crystal, system, functional, remark, result
SiH3SiH2SiH2 adsorbate on a tetragonal WSi2(112) slab with Si termination and a pre-existing W adlayer of 18.5 atoms nm⁻², lateral cell area: 1.24 nm², RPBE//rev-vdW-DF2, the same calculation in rev-vdW-DF2 missed its lab check on clean surfaces; an adsorbate has partly split; an adsorbed state may be short-lived; the layer is metastable, "reaction energy of formation from gaseous SiH4 and gaseous H2 -4.60 eV; E_ads − E_ads(clean surface), positive if weaker -4.37 eV"
CH3CHI on CO-precovered Ru(0001) (9.8 CO/nm²), lateral cell area: 1.02 nm², RPBE//rev-vdW-DF2, the same calculation in rev-vdW-DF2 missed its lab check on clean surfaces; an adsorbed state may be short-lived, "formation energy relative to CH4(g), HI(g) and H2(g) 3.45 eV; E_ads − E_ads(clean surface), positive if weaker 0.12 eV"
SiH2CH3 on Ni-terminated δ-Ni2Si(100) (b < a < c setting) with 2.9 PF3 nm⁻² preadsorbed, lateral cell area: 1.05 nm², RPBE//rev-vdW-DF2, "the same calculation in rev-vdW-DF2 missed its lab check on clean surfaces; the layer rearranges into a higher form than its reference, and a lower one may exist", "formation energy relative to CH4(g), SiH4(g) and H2(g) -0.54 eV; E_ads − E_ads(clean surface), positive if weaker 0.40 eV"
Co/Si-terminated CoSi2(110) with adsorbed CCC, -, r²SCAN+rVV10//rev-vdW-DF2, the same calculation in rev-vdW-DF2 missed its lab check, reaction energy of formation from gaseous CH4 and gaseous H2 5.88 eV
Hf(CH3O)(MeCp) adsorbed on Si-terminated HfSi(210) (axes b < c < a), -, RPBE//rev-vdW-DF2, the same calculation in rev-vdW-DF2 missed its lab check, "reaction energy to form it from solid hafnium and gaseous CH4, H2O and H2 5.78 eV"
Ir(CO) adsorbed on Ir(100), -, r²SCAN+rVV10//rev-vdW-DF2, the same calculation in rev-vdW-DF2 missed its lab check, "reaction energy to form it from solid iridium and gaseous CH4, H2O and H2 1.57 eV"
atomic H adsorbed on Ni/Si-terminated NiSi(111) precovered with 1.3 (EtCp) per nm², 1.54 nm² cell, RPBE//rev-vdW-DF2, the same calculation in rev-vdW-DF2 missed its lab check on clean surfaces, reaction energy of formation from gaseous H2 -0.58 eV
SiCl on Si-terminated Mo3Si(110) with 11.8 O atoms per nm² preadsorbed, lateral cell area: 1.35 nm², rev-vdW-DF2, "this method missed its lab check on clean surfaces; the surface itself rearranges; the layer rearranges into a higher form than its reference, and a lower one may exist; an adsorbed state may be short-lived; the layer has a lower arrangement that the search missed", "formation energy relative to SiH4(g), HCl(g) and H2(g) -0.69 eV"
CH3CH2O adsorbed on (111)-oriented rhodium after prior adsorption of 1.9 C₅H₅ groups per nm², lateral cell area: 1.57 nm², r²SCAN+rVV10//rev-vdW-DF2, the same calculation in rev-vdW-DF2 missed its lab check on clean surfaces; the slab's lower magnetic state isn't used, "formation energy relative to CH4(g), H2O(g) and H2(g) 1.38 eV"
extra O atom at an interstitial site near the amorphous Hf0.5Zr0.5O2/amorphous SiO2 interface, "d = 1.2 Å from interface 1 into the a-Hf0.5Zr0.5O2, q = +1: bonded to 3 Zr, q = -2: bonded to 3 Zr, Fermi level at the valence-band maximum of amorphous Hf0.5Zr0.5O2, relative to O2 molecules", HSE06, one site in one model; includes a wider rearrangement of the stack; the defect moves or rebonds away from this site; not checked against measurements, formation energy of the -1 charge state 3.01 eV; formation energy of the -2 charge state 4.30 eV
cyclo[CCHCHCHCH] adsorbed on Al-terminated RuAl(100) precovered with 3.7 I per nm², lateral cell area: 1.07 nm², optB88-vdW//rev-vdW-DF2, the same calculation in rev-vdW-DF2 missed its lab check on clean surfaces, "reaction energy of formation from gaseous CH4 and gaseous H2 5.49 eV; E_ads − E_ads(clean surface), positive if weaker 0.26 eV"
interstitial O in non-crystalline Ga-Zn oxide of metal ratio Ga:Zn = 5:1, "mean over sites, Fermi level at the conduction band minimum, against ½O2", r²SCAN, "a learned potential made the glass; not checked against measurements, and a related check on crystals missed", energy required to form the defect in charge state 0 1.00 eV; energy required to form the defect in charge state -2 -1.93 eV
atomic H adsorbed on Si-terminated PtSi(011) (axes b < a < c) precovered with 5.7 F per nm², lateral cell area: 1.58 nm², optB88-vdW//rev-vdW-DF2, the same calculation in rev-vdW-DF2 missed its lab check on clean surfaces; the surface itself rearranges; the layer rearranges into a lower form than its reference; an adsorbed state may be short-lived, "reaction energy of formation from gaseous H2 0.09 eV; E_ads − E_ads(clean surface), positive if weaker 0.73 eV"
Sn replacing Ga near the amorphous SiO2/amorphous InGaZnO4 interface (structural model 2), "3.5 Å into the amorphous InGaZnO4 from interface 1, at a site bonded to 4 O, Fermi level at the VBM of amorphous InGaZnO4, against grey Sn and α-Ga", HSE06, one site in one model; a hybrid's energy for a metal is a doubtful reference; not checked against measurements, formation energy of the +1 charge state -0.58 eV
interstitial F in non-crystalline Ga-Zn oxide of metal ratio Ga:Zn = 1:1, "mean over sites, Fermi level at the conduction band minimum, against ½F2", HSE06, a learned potential made the glass; not checked against measurements, energy required to form the defect in charge state -1 -3.65 eV
adsorbed CHCCHCHC on the Al/Cu-terminated (001) facet of the η2 phase of CuAl (lattice parameters a > c > b), -, RPBE//rev-vdW-DF2, the same calculation in rev-vdW-DF2 missed its lab check, reaction energy of formation from gaseous CH4 and gaseous H2 8.01 eV
oxygen vacancy near the a-La2O3/a-SiO2 interface, "with the Fermi level at the a-La2O3 VBM and O2 molecules as reference state, 3.3 Å into a-SiO2 from interface 1, 2 silicon neighbors", HSE06, one site in one model; not converged with the cell's size; not checked against measurements, formation energy of the -2 charge state 13.67 eV
As on Ga's site near the interface of Al2O3 on cation-terminated In0.5Ga0.5As(001), "6.5 Å into the In0.5Ga0.5As from interface 1, the upper cation-terminated (001) face of In0.5Ga0.5As against Al2O3, at a site bonded to 4 As, Fermi level at the VBM of In0.5Ga0.5As, against grey As and α-Ga", HSE06, one site in one model; a hybrid's energy for a metal is a doubtful reference; not checked against measurements, formation energy of the +1 charge state 1.78 eV; formation energy of the 0 charge state 2.17 eV
"SiCl3 on Si-precovered (13.0 nm⁻²), Si-terminated NiSi2(111)", lateral cell area: 1.15 nm², rev-vdW-DF2, this method missed its lab check on clean surfaces; the surface itself rearranges, "formation energy relative to HCl(g), SiH4(g) and H2(g) -3.34 eV; E_ads − E_ads(clean surface), positive if weaker -0.02 eV"
fluorine substituting for oxygen in amorphous gallium zinc oxide with Ga:Zn = 1:5, "site mean, E_F set to the CBM, μ values = ½E(F2) and ½E(O2)", r²SCAN, a learned potential made the glass; not checked against measurements, energy required to form the defect in charge state +1 -0.89 eV
NH2 on (CH3)3CN-precovered Mo(321) (3.0 (CH3)3CN/nm²), lateral cell area: 1.67 nm², rev-vdW-DF2, this method missed its lab check on clean surfaces; the layer has a lower arrangement that the search missed; the search may have missed a lower arrangement of the layer, reaction energy of formation from gaseous NH3 and gaseous H2 -1.52 eV
interstitial O near the interface of Hf0.5Zr0.5O2/SiO2 on Si(001), "2.6 Å into the amorphous SiO2 from interface 4, the lower (001) face of Si against SiO2, bonded to 1 O + 1 Si at charge 0, Fermi level at the VBM of Si, against O2 molecules", r²SCAN, one site in one model; not converged with the cell's size; not checked against measurements, formation energy of the 0 charge state 0.69 eV
interstitial H near the interface of SiO2 on relaxed Si0.75Ge0.25(001), "0.2 Å into the Si0.75Ge0.25 from interface 1, bonded to 2 Si at charge +1, bonded to 1 Si at charge -1, Fermi level at the VBM of Si0.75Ge0.25, against H2 molecules", HISS, one site in one model; not checked against measurements, formation energy of the +1 charge state 0.38 eV; formation energy of the 0 charge state 1.47 eV
near-interface hydrogen interstitial in a-SiO2/ML-MoS2, "0.4 Å into the monolayer MoS2 from interface 2, bonded to 1 O at charge +1, bonded to 1 S at charge -1, Fermi level at the VBM of monolayer MoS2, against H2 molecules", r²SCAN+rVV10, one site in one model; not converged with the cell's size; not checked against measurements, formation energy of the -1 charge state 3.10 eV